Calculated properties

When a regular Hf-O bond near the interface of orthorhombic Hf0.5Zr0.5O2(100) on amorphous SiO2 (0.2 Å into the orthorhombic Hf0.5Zr0.5O2 from interface 1, total charge 0, reaction: among the atoms of Hf-O + H2O, a step that breaks Hf-O, O-Si and O-H and forms O-H) is calculated with HSE (remark: one path at one site in one model; a more direct path may be much lower; not checked against measurements), the transition-state energy relative to the isolated neutral site and gas-phase H2O is 0.13 eV. We ran HISS on O-vacancy defect near the interface between Si4O5N2 and Si(001) (1.9 Å into the amorphous Si4O5N2 from interface 1, total charge 0, reaction: among the atoms of Si-Si + H2O, a step that breaks Si-Si and O-H and forms Si-H and Si-H) (remark: one path at one site in one model; a more direct path may be much lower; not checked against measurements) and found that its transition-state energy relative to the isolated neutral site and gas-phase H2O is 1.84 eV. When model 2 of the a-SiO2/a-InGaZnO4 interface with a nearby oxygen vacancy (1.8 Å into the amorphous SiO2 from interface 1, total charge 0, reaction: Si-Si + H2O → Si-OH + H-Si) is calculated with r2SCAN+rVV10 (remark: one path at one site in one model; the bonds that change differ from those named; may include a change elsewhere in the stack; more than one step, with one saddle converged; not checked against measurements), the transition-state energy relative to the isolated neutral site and gas-phase H2O is -0.34 eV. When a regular Si-O bond near the interface of SiO2 on Si(001) (0.7 Å into the amorphous SiO2 from interface 1, total charge 0, reaction: among the atoms of Si-O + H2O, a step that breaks O-H and forms Si-O and O-H) is calculated with HSE (remark: one path at one site in one model; a more direct path may be much lower; not checked against measurements), the transition-state energy relative to the isolated neutral site and gas-phase H2O is 1.52 eV.